DFT (r2SCAN) gives TaNi6Sb (P4/mmm) a bulk modulus of 206 GPa.
PET-OMAD-S (machine-learned potential) predicts that triclinic InGa2BP4 (P1) has a volume of 19.0 Å³/atom.
PET-OMat-S (machine-learned potential) predicts that tetragonal NaLiWO4 (I-4) (remark: without LO-TO splitting) has a top optical phonon of 879 cm-1.
r2SCAN+D3(BJ) gives CaBiF6 (C2/m) a volume of 15.6 Å³/atom.
DFT (r2SCAN) predicts that cubic ReRuFeAl (F-43m) has a net moment of 0.60 μB/atom.
DFT (r2SCAN) gives In3Al2BP6 (P3m1) an energy of formation of -0.29 eV/atom.
r2SCAN-L gives orthorhombic TaPt2Ni (Pmmn) an energy of formation of -0.63 eV/atom.
DFT (PBEsol) predicts that trigonal HfZrSi2C4 (P3m1) (remark: doubtful) has a mean electron mass of 0.65 m_e.
hybrid DFT (HSE06) predicts that cubic NbCoCu4 (F-43m) (on the lattice of NbIrCu4) (remark: doubtful) has a longitudinal speed of sound in a polycrystal of 5.557 km/s, a transverse speed of sound in a polycrystal of 2.998 km/s and an elastic Debye temperature of 426.7 K.
rSCAN gives tetragonal Pb3CdSSe3 (P4mm) (remark: doubtful: it includes the strain energy of another functional's geometry) an energy of formation of -0.64 eV/atom.
DFT (PBEsol) gives L12 PtNi3 (Pm-3m) (+1.2% shear strain between [110] and [001]) a net moment of 0.59 μB/atom. In experiments on unstrained PtNi3 (Cu3Au type (L1_2), ordered, Pm-3m), the saturation moment per atom is 0.38 μB (annealed, ordered; extrapolated to 0 K).
DFT (PBEsol) predicts that monoclinic Y2Si2Se7 (C2/m) has a lowest optical phonon at the zone centre (negative if imaginary) of -121.3 cm⁻¹.
SevenNet-0 (machine-learned potential) gives Ag7Pb (Fm-3m) a volume of 19.4 Å³/atom.
vdW-DF-cx predicts that orthorhombic Mg2Cd2ZnS5 (Imm2) has a mean electron mass of 0.19 m_e.
DFT (r2SCAN) gives monoclinic V4Rh4As3P (Pm) a net moment of 0.37 μB/atom.
AM05 gives trigonal CdHg2ZnS4 (P3m1) an elastic constant C13 of 46.41 GPa, an elastic constant C33 of 108.7 GPa, an elastic constant C44 of 15.10 GPa, a Poisson's ratio (Hill average) of 0.373, a longitudinal speed of sound in a polycrystal of 3.724 km/s and a transverse speed of sound in a polycrystal of 1.675 km/s.